Computed values

## CaCo3V4O12 (Im-3, cubic)
LDA results
density of states N(E) averaged over approximately EF ± 0.4 eV: 0.969 states/eV per atom
spin polarisation near the Fermi level: -43.03 %
largest single-site spin moment (m_max): 1.695 Bohr magnetons

## RuCuZn2, film, in (110) orientation,, about 8 Å thick, with Ag for the outermost Cu
PBEsol results
density of states N(E) averaged over approximately EF ± 0.2 eV: 0.522 states/eV per atom

## BaMgSnAs2 (Cmc21)
PBEsol results
bulk modulus B0: 39 GPa

## Sn3S4Se2 (R3, rhombohedral)
MS-PBEl results
remark: doubtful: it includes the strain energy of another functional's geometry
formation enthalpy: -0.33 eV per atom

## BaSrSi3 (Amm2, orthorhombic)
HSE06 results
remark: doubtful: it includes the strain energy of another functional's geometry
energy relative to the composition-weighted average of Sr2Si3 and Ba2Si3 in their Cmcm forms: 10.64 meV per atom

## YScGa (P4/nmm, tetragonal), (100) face, 10.6 Å film
r²SCAN results
surface energy per unit area: 1.30 J/m2

## Ta2RuSi2 (C2/m, monoclinic), neutral tantalum-site vacancy, 30-atom cell, from the pure elements
PBEsol results
formation energy E_f: 2.84 eV

## Cu4CrFeSi2Se8 (Amm2, orthorhombic)
PBEsol results
magnetic moment: 0.48 μB/atom

## V4Mo5 (I4/mmm, tetragonal), (110) face, 6.5 Å film
r2SCAN+SOC results
remark: doubtful: it includes the strain energy of another functional's geometry
surface energy per unit area: 2.98 J/m2

## In3GaAl2N6 (R3, rhombohedral), boron-for-gallium substitution, 1 in 4
r²SCAN results
calculated width of the largest electronic gap close to EF: 1.178 eV
calculated energy of the lowest unoccupied state relative to the highest occupied state: 1.178 eV

## LaPd4Ga (Cmmm), Pb substituting for Ga, 1 in 6
r²SCAN results
lattice parameter a: 5.605 Å
length of lattice vector b: 8.828 Å
lattice constant c: 4.477 Å
average of the 8 shortest interatomic distances from the doping site: 2.736 Å
ΔV/V (per-atom volumes): 1.735 %

## Nb4CoIr3Pb4 (P-43m, cubic)
HISS results
CBM effective mass: 1.26 m0

## ordered ZnGeSb1.5P0.5 (C2, monoclinic)
r²SCAN results
speed of sound (shear waves, polycrystal): 2.594 km s⁻¹
Debye temperature ΘD from the average sound velocity: 289.1 K

## IrPt3Ge4 (Pm, monoclinic), neutral iridium-on-platinum antisite defect (site 2 of 3), 32-atom cell, from the pure elements
PBEsol results
formation energy E_f: 0.21 eV

## ordered Zr0.5Ti0.5PtSi (Pmc21, orthorhombic), nickel-for-platinum substitution (next to 2 Pt, 4 Si, 4 Ti and 2 Zr), 1 in 8
LDA results
remark: doubtful: it includes the strain energy of another functional's geometry
substitution energy E_sub: 0.58 eV

## V5Cr (Cmmm)
PBEsol results
bulk modulus B0: 209 GPa

## Sc2RuSn, film, in (110) orientation,, about 9 Å thick (on the ordered crystal's own axes), with Fe for the outermost Ru
HSE06 results
remark: doubtful: the result may owe much to the strain of another method's geometry
density of states N(E) averaged over approximately EF ± 0.2 eV: 0.454 states/eV per atom

## CaPdIn (P31m, trigonal), neutral nitrogen interstitial, 27-atom cell, from the pure elements
HSE06 results
remark: doubtful: it includes the strain energy of another functional's geometry
formation energy E_f: 0.82 eV

## tetragonal BaTiO3 (P4mm), Lu substituting for Ba, 1 in 8
optB88-vdW results
remark: doubtful: it includes the strain energy of another functional's geometry
substitution energy E_sub: 0.64 eV

## NaCu4Se4 (P-3m1)
AM05 results
density of states N(E) averaged over approximately EF ± 0.4 eV: 0.283 states/eV per atom

## SrAl (R-3m), (11-20) surface, 11.2 Å film
PET-OMAD-S (machine-learned potential) results
surface energy per unit area: 0.67 J/m2

## TaPd2 (Immm, orthorhombic), magnesium-for-palladium substitution, 1 in 18
r2SCAN-L results
density of states N(E) averaged over approximately EF ± 0.4 eV: 0.576 states/eV per atom

## yttrium bromide (YBr3) (R-3, rhombohedral), 2D sheet, 2 layers
LDA results
calculated electronic band gap: 3.84 eV

## Hf4GaSnN2 (P-6m2, hexagonal), (11-20) face, 6.4 Å film
WC results
density of states N(E) averaged over approximately EF ± 0.2 eV: 0.554 states/eV per atom